Simulation summary

Within r2SCAN+rVV10, an isolated W adatom on Ru(0001) whose top layer contains Co at a fraction of 1/4 (remark: this method missed its lab check on metal adatoms; the added element's arrangement is assumed) is found to have an adsorption energy from the free atom (negative if bound) of -6.889 eV. Within r2SCAN ΔSCF, an O atom (neighbours Ga at 1.84 Å (which has 4 O), Ga at 1.88 Å (4 O), In at 2.25 Å (4 O)) in a-InGaZnO4 (low density, 4.75 g/cc) (quenched structure 3, no defects) (remark: not checked against measurements; a learned potential made the glass) is found to have a core-level O 1s binding-energy shift (relative to its element's mean in the defect-free film) of 0.62 eV. A Zn atom (bonded to 4 O; 3.89 Å from the defect) at an O vacancy holding one H (charge +1; as H on metal; the missing O was bonded to 4 Zn; nearest metals Zn at 2.0 Å, Zn at 2.1 Å, Zn at 2.2 Å, Zn at 2.6 Å and Zn at 3.6 Å) in amorphous In-Zn oxide (In:Zn = 1:5) was studied in LAK on r2SCAN geometries (remark: such values missed their lab check; a learned potential made the glass; includes a lasting rearrangement of the glass), where its quadrupole coupling C_Q of ⁶⁷Zn equals -24.1 MHz. AsH2(tBu) adsorbed on α-cristobalite SiO2(101) with 4.9 single silanols per nm² (associative (non-dissociative) adsorption at 0.61 nm⁻²) was studied in rev-vdW-DF2//r2SCAN+rVV10 (remark: the same calculation in r2SCAN+rVV10 missed its lab check), where its adsorption energy (negative if bound) equals -0.48 eV. Within HISS, a N-on-Al antisite defect in wurtzite AlN (spin-polarized, total moment 1 μB at charge state +1 and 0 μB at charge state 0) is found to have a mass-weighted displacement ΔQ between the charge states (+1/0) of 1.80 amu^½ Å and a largest displacement of an atom between the charge states (+1/0) of 0.40 Å. a short-circuited Pt(001)/PbTiO3(001)/Pt(001) capacitor with a tetragonal P4mm film (17 cation planes thick, ending in TiO2, fcc Pt strained to fit the film, abrupt single-domain model, with Nb in place of all the outermost cations at its top interface, polarized toward the top interface) was studied in TASK on r2SCAN+rVV10 geometries (remark: the same calculation in HSE06 missed its lab check), where its electron barrier (interface that the polarization points away from) equals 1.15 eV, its electron barrier (interface that the polarization points toward) equals 0.96 eV, its hole barrier (interface that the polarization points away from) equals 1.40 eV and its hole barrier (interface that the polarization points toward) equals 1.59 eV. The reaction N-SiH2(NEt2)* + H → N-SiH2(NEtCHMe)* + H2 (hydrogen abstraction by a radical; following N-H* + SiH2(NEt2)2 → N-SiH2(NEt2)* + HNEt2; the grafted Si is bonded to one NH of the surface) on β-Si3N4(0001) surface with 6.0 NH2/nm² and 6.0 NH/nm² (slab model with a 1.50 nm² lateral cell) was studied in HSE06-D3(BJ)//r2SCAN+rVV10 (remark: not checked against measurements), where its adsorption energy before reaction (negative if bound) equals 0.06 eV, its reaction energy (from the separated reactants to the separated products) equals -0.49 eV, its reaction energy (from the separated reactants to the adsorbed products, before desorption) equals -0.55 eV and its desorption energy of the gaseous product equals 0.06 eV. Within r2SCAN, the complex formed by a substitutional Sn impurity at the Zn site and a substitutional Si impurity at the Zn site in wurtzite ZnO (P6_3mc) (in the q = +2 charge state) is found to have a Bader charge of O (one atom 1.3 Å from the defect's centre) of -1.51 e, a Bader charge of O (one atom 1.9 Å from the defect's centre) of -1.50 e, a Bader charge of O (mean over 2 atoms 2.7 Å from the defect's centre) of -1.28 e, a Bader charge of Zn (mean over 2 atoms 2.7 Å from the defect's centre) of 1.27 e, a Bader charge of Zn (mean over 2 atoms 2.9 Å from the defect's centre) of 1.28 e and a Bader charge of O (mean over 2 atoms 2.9 Å from the defect's centre) of -1.48 e. Within r2SCAN+rVV10, a single Co adatom on Si(111), with one Cl on each top Si atom (remark: this method missed its lab check on metal adatoms; the adatom is metastable, as it's lower once it enters or rearranges the surface; it lies within the top layers, so is no ordinary adatom; may depend on the cell and k-mesh) is found to have an adsorption energy from the free atom (negative if bound) of -3.155 eV. Within r2SCAN+rVV10, a free-standing α-Al2O3(10-10) thin film (corundum, R-3c, 8 cation layers) (indexed with a = 4.8 Å, b = 4.8 Å, c = 13.0 Å, no adsorbates) (remark: not checked against measurements) is found to have an effective coordination number in cation layer 1 (counted from the surface, mean of both faces) of 3.8, an effective coordination number in cation layer 2 (counted from the surface, mean of both faces) of 4.9, an effective coordination number in cation layer 3 (counted from the surface, mean of both faces) of 5.5 and an effective coordination number in cation layer 4 (counted from the surface, mean of both faces) of 5.7. the gas-phase reaction Co(acac)(C2H4)2 → Co(acac)(C2H4) + C2H4 (acac: acetylacetonato) was studied in a collision-limit estimate on ωB97M-V//PBE0-D3(BJ) (remark: not checked against measurements; a ground state's spin is unsure; at the collision or kT/h limit), where its log10 of an upper bound on the high-pressure rate constant in s⁻¹ (200 °C) equals 13.0, its log10 of an upper bound on the high-pressure rate constant in s⁻¹ (300 °C) equals 13.1 and its log10 of an upper bound on the high-pressure rate constant in s⁻¹ (400 °C) equals 13.1. MoO2Br2 adsorbed on Mo(321) was studied in detailed balance with unit sticking on r2SCAN+rVV10//rev-vdW-DF2 (remark: the same calculation in rev-vdW-DF2 missed its lab check on binding energies; some starts fell apart, so it may be short-lived), where its log10 of the desorption rate constant in s⁻¹ (200 °C) equals -57.3, its log10 of the desorption rate constant in s⁻¹ (300 °C) equals -44.2 and its log10 of the desorption rate constant in s⁻¹ (400 °C) equals -35.0. Within r2SCAN+rVV10, the etch step *AlF + *F → AlF2(g) (the Al is an adatom, and takes F from the terrace) on RuAl(110) with a terrace F coverage of 9.0 nm⁻² (periodic surface cell, 1.00 nm² in area) (remark: r2SCAN+rVV10's magnetism here may be an artefact) is found to have a Bader charge of the reacting Ru atom at the transition state of -1.33 e and a Bader charge of the reacting F atom at the transition state of -0.87 e. an isolated neutral Se–Ir atom pair (Φ = V/VC, with VC the bare-nucleus Coulomb repulsion, lowest electronic state found) was studied in scalar-relativistic r2SCAN (remark: not checked against measurements; lacks spin-orbit coupling, which matters here), where its screening function (1.8 Å apart) equals -4.38e-05 and its screening function (2 Å apart) equals -0.000199. Within harmonic transition-state theory on r2SCAN+rVV10//rev-vdW-DF2, the reaction CH2N* → HCN* + H* on Ni-terminated δ-Ni2Si(100) (axes b < a < c) (remark: the same calculation in rev-vdW-DF2 missed its lab check on barriers) is found to have a log10 of the forward rate constant in s⁻¹ (200 °C) of 7.0, a log10 of the forward rate constant in s⁻¹ (300 °C) of 8.1, a log10 of the forward rate constant in s⁻¹ (400 °C) of 8.8 and a log10 of the backward rate constant in s⁻¹ (300 °C, per site at unit coverages) of 8.1. The reaction MoO2Cl2 → MoO2Cl* + Cl* at a full inhibitor layer of aniline (bound by aniline → C6H6N* + ½ H2; 2.0 per nm²) on bare W(110) slab (1.48 nm² of surface per supercell) was studied in r2SCAN+rVV10 (remark: an unconfirmed saddle), where its reacting Mo-Cl distance at the transition state equals 2.94 Å, its reacting Mo-W distance at the transition state equals 2.53 Å and its reacting Cl-W distance at the transition state equals 2.53 Å. gaseous Zr(OiPr)4⁻ (doublet, anion of: tetraisopropoxozirconium) was studied in ωB97X-D3(BJ) (remark: the ion is at best metastable), where its shortest Zr-O distance (center to ligand) equals 2.020 Å, its longest Zr-O distance (center to ligand) equals 2.045 Å, its smallest O-Zr-O angle equals 89 degrees and its largest O-Zr-O angle equals 154 degrees. SnO2:Sb (P42/mnm, 2.08% of Sn sites, [Sb] = 5.7×10²⁰ cm⁻³) (periodic dopants in the neutral charge state, lattice vectors of the r2SCAN-relaxed undoped host, spin-orbit effects omitted) was studied in r2SCAN (remark: the same calculation in HSE06 missed its lab check), where its calculated change in the band gap (undoped host with as many electrons in jellium) equals -0.003 eV, its rise of the absorption edge (undoped host with as many electrons in jellium) equals 1.026 eV, its optical effective mass (undoped host with as many electrons in jellium) equals 0.344 m_e and its unscreened plasma energy (undoped host with as many electrons in jellium) equals 1.52 eV. the Ti vacancy on Al-terminated D022 Al3Ti(110) (bulk-terminated, minimum-surface-energy termination) was studied in RPBE (remark: not checked against measurements; its lowest form is Al vacancy plus Al on Ti's site; uses lower magnetic states in which it wasn't relaxed), where its effective formation energy (against the bulk, stoichiometric crystal at 300 °C) equals 1.56 eV. the surface reaction AlH2(CH2CHCH2)_ads → AlH(CH2CHCH2)_ads + H_ads on IrAl(110), Al/Ir termination was studied in r2SCAN+rVV10//rev-vdW-DF2 (remark: the same calculation in rev-vdW-DF2 missed its lab check; a bond is so stretched that an adsorbate may be little more than its pieces), where its activation barrier from the adsorbed reactant equals 0.14 eV. Within PBE0-D3(BJ)/SMD//B3LYP-D4, aqueous-phase Ge–H bond breaking by F⁻ attack on a GeH(GeH3)F–H cluster representing germanium (1 M etchant, 3 more waters treated explicitly, associative channel) (remark: this method missed its lab check; a lower path may exist; ωB97M-V's barriers for Ge and SiGe are far above those from measured etch rates) is found to have a Gibbs energy barrier at 25 °C (largest rise from the reactants or any minimum reached first) of 154.8 kJ/mol and a log10 of the Eyring rate per bond in s⁻¹ (25 °C, 1 mol/L of etchant) of -14.3. Within HSE06 on r2SCAN+rVV10 geometries, ZrO2 (polar orthorhombic Pca2₁) doped with Ba on 3.12% of the cation sublattice and charge-balanced by vacancies on 1.56% of O sites (+2% biaxially strained (111) film, disorder represented by a single Zr31BaO63 SQS, concerted polarization flip, polar and spacer layers exchanging roles) is found to have a calculated band gap (at the transition state) of 5.35 eV. single Hf atom on Se-deficient freestanding monolayer 1T-PtSe2, with a closest pair of Se atoms removed from the top and bottom surfaces was studied in r2SCAN+rVV10 (remark: not checked against measurements; a lower state that displaces an atom of the sheet isn't counted), where its barrier to pass through the sheet from its deepest site equals 1.12 eV. *N2H4 → *NH2NH + *H on CH2CHCH2*-precovered Rh(111), 2.0 CH2CHCH2* nm⁻² (slab area 1.01 × 10⁻¹⁴ cm² per cell) was studied in harmonic transition-state theory on optB88-vdW//rev-vdW-DF2 (remark: the same calculation in rev-vdW-DF2 missed its lab check on clean surfaces' barriers), where its log10 of the forward rate constant in s⁻¹ (200 °C) equals 5.8, its log10 of the forward rate constant in s⁻¹ (300 °C) equals 6.8, its log10 of the forward rate constant in s⁻¹ (400 °C) equals 7.6 and its log10 of the backward rate constant in s⁻¹ (300 °C, per site at unit coverages) equals 3.8. Ge-substituted Pca2₁ Hf0.25Zr0.75O2, 3.12% of cation sites (zero stress, one Zr24Hf7GeO64 special quasirandom structure (SQS)) was studied in r2SCAN+rVV10, where its volume per cation site equals 33.67 Å³ and its mean polar displacement of the anions from their fluorite sites equals 0.266 Å. gaseous WO2(OEt)2 was studied in PBE0-D3(BJ), where its shortest W-O distance (centre to ligand) equals 1.706 Å, its longest W-O distance (centre to ligand) equals 1.856 Å, its intrinsic atomic orbital charge on the central W equals 1.93 e and its Bader charge on the central W equals 2.94 e. A C atom (in CO; bonded to O, and to Ir of the surface) of reacted COS (split into CO (on Ir) and S (on Ir)) on Ir(111)-(2×2)-O (θ = 1/4, fcc sites) (surface coverage 0.98 nm⁻²) was studied in r2SCAN on r2SCAN+rVV10 geometries (remark: other products may be lower), where its Bader charge of C (ground state) equals 1.03 e, its Bader charge of C (with the core hole, counting its charge) equals 0.32 e and its adsorbate's gain of Bader electrons with the core hole (which overstates the charge transfer) equals 1.10. Within PBEsol, the band of the torsion of OH bonded to Hf (mixed with the bend of OH bonded to two Hf; the higher in wavenumber of 2 such; one mode per cell) on amorphous HfO2 with a surface OH density of 6.7 nm⁻² (computational cell 1.2 nm² in area) (remark: not checked against measurements; one small patch, and a learned potential made the glass; rough, from few k-points) is found to have an infrared intensity (per cell, summed over both in-plane directions) of 160 km/mol. Within HSE06, V_O in amorphous In-Ga-Zn-O (In:Ga:Zn = 5:1:3 at. ratio) (averaged over samples, EF at the CBM, relative to ½O2) (remark: a learned potential made the glass; not checked against measurements) is found to have a formation energy at the most stable site (charge +2) of 1.42 eV and a formation energy at the most stable site (charge 0) of 2.41 eV. Within r2SCAN, an O vacancy near the interface of amorphous SiO2 on amorphous InGaZnO4 (6.4 Å into the amorphous InGaZnO4 from interface 1, at a site bonded to 1 Ga + 1 In + 1 Zn) (remark: one site in one model; a metastable level in HSE06; the glass itself may hold the carrier; the same calculation in HSE06 missed its lab check) is found to have a transition level above valence band of amorphous InGaZnO4 (+1/0) of 1.31 eV. Slip by [010] on (001) in RhSi (P213) (between atomic planes 1.43 Å apart) was studied in LDA on r2SCAN geometries (remark: not checked against measurements), where its unstable stacking fault energy (relaxed only along the normal) equals 1159 mJ/m². the gas-phase dissociation n-C3F7OCH3⁻ (in loosely held pieces) → C2F5⁻ + CH3OCF2 (parent molecule: heptafluoropropyl methyl ether) was studied in ωB97M-V//ωB97X-D3(BJ) (remark: not checked against measurements), where its dissociation energy at 0 K equals 2.77 eV.